DFT results

We ran rigid-ion Morse (force field) on MgZn$_{2}$O$_{3}$ (Cmc2$_{1}$, orthorhombic) (under biaxial strain of +1% in the (010) plane) and found that its E(ε) − E(0) is 1.058 meV atom⁻¹ and its mean in-plane stress (negative in compression) is 1.448 GPa.
We ran PET-OMat-S (machine-learned potential) on paraelectric LN (under biaxial strain of +3% in the (0001) plane) and found that its E(ε) − E(0) is 14.35 meV atom⁻¹ and its mean in-plane stress (negative in compression) is 6.592 GPa.
We ran MACE-MPA-0+D3(BJ) (machine-learned potential) on W4Se5Te3 (Cm) (+1.5% uniaxial strain along [001]) and found that its E(ε) − E(0) is 2.233 meV atom⁻¹ and its longitudinal stress in uniaxial tension (+) or compression (−) is 2.156 GPa.
We ran CHGNet 0.3.0 (machine-learned potential) on HgZnSSe (R3m) (+3% biaxial strain in the (0001) plane, other dimensions held) and found that its E(ε) − E(0) is 10.95 meV atom⁻¹ and its mean in-plane stress (negative in compression) is 2.253 GPa.
When ordered Ta$_{0.5}$Nb$_{0.5}$VN$_{2}$ (Pmm2, orthorhombic) (under biaxial strain of +1% in the (001) plane) is calculated with DFT-PBE, the E(ε) − E(0) is 4.393 meV atom⁻¹ and the mean in-plane stress (negative in compression) is 7.123 GPa.
When NbMoS4 (P-3m1) (-0.8% biaxial strain in the (0001) plane) is calculated with r²SCAN+D3(BJ), the E(ε) − E(0) is 2.215 meV atom⁻¹ and the mean in-plane stress (negative in compression) is -2.224 GPa.
We ran EAM (force field) on Al$_{2}$Cu (P-3m1, trigonal) (biaxially strained by +4.5% in the (11-20) plane, cell otherwise fixed) (remark: doubtful: it relaxed to a cell whose proportions differ from the given one's by over 8%) and found that its E(ε) − E(0) is 39.63 meV atom⁻¹ and its mean in-plane stress (negative in compression) is 7.856 GPa.
When arsenic(III) telluride (C2/m, monoclinic) (uniaxial strain ∥ [100]: -0.8%) is calculated with PBEsol+D3, the E(ε) − E(0) is 0.299 meV atom⁻¹ and the longitudinal stress in uniaxial tension (+) or compression (−) is -0.409 GPa.
We ran EAM (force field) on L10 AgAu (P4/mmm) (+2% uniaxial strain along [100], other dimensions held) and found that its E(ε) − E(0) is 4.000 meV atom⁻¹ and its longitudinal stress in uniaxial tension (+) or compression (−) is 3.643 GPa.
We ran MACE-MPA-0 (machine-learned potential) on beta-nickel diarsenide (under biaxial strain of +1.6% in the (001) plane) and found that its E(ε) − E(0) is 3.473 meV atom⁻¹ and its mean in-plane stress (negative in compression) is 2.001 GPa.
We ran DFT (LDA) on ordered Cd$_{0.5}$Zn$_{0.5}$S (P3m1, trigonal) (biaxially strained by -4.5% in the (0001) plane, cell otherwise fixed) and found that its E(ε) − E(0) is 48.17 meV atom⁻¹ and its mean in-plane stress (negative in compression) is -8.711 GPa.
When ordered Na$_{0.5}$Li$_{0.5}$NbO$_{3}$ (R3, rhombohedral) (under biaxial strain of -1.5% in the (11-20) plane) is calculated with PET-OMat-S (machine-learned potential), the E(ε) − E(0) is 2.221 meV atom⁻¹ and the mean in-plane stress (negative in compression) is -1.911 GPa.
When stannous oxide (Pmn2$_{1}$, orthorhombic) (under biaxial strain of -2.4% in the (010) plane) is calculated with DFT (LDA), the E(ε) − E(0) is 6.008 meV atom⁻¹ and the mean in-plane stress (negative in compression) is -2.394 GPa.
We ran PET-OMat-S (machine-learned potential) on TaNbMo2Ir4Si4 (Pm) (-2.4% biaxial strain in the (001) plane) and found that its E(ε) − E(0) is 22.62 meV atom⁻¹ and its mean in-plane stress (negative in compression) is -10.67 GPa.
We ran PET-MAD-S 1.6 (machine-learned potential) on Cd$_{3}$S$_{2}$Se (P2/m, monoclinic) (under biaxial strain of -2.4% in the (001) plane) and found that its E(ε) − E(0) is 9.988 meV atom⁻¹ and its mean in-plane stress (negative in compression) is -3.254 GPa.
We ran SevenNet-l3i5 (machine-learned potential) on Mg$_{2}$AgSn$_{2}$ (I4$_{1}$/amd, tetragonal) (biaxially strained by +2.25% in the (100) plane, cell otherwise fixed) and found that its E(ε) − E(0) is 6.917 meV atom⁻¹ and its mean in-plane stress (negative in compression) is 1.934 GPa.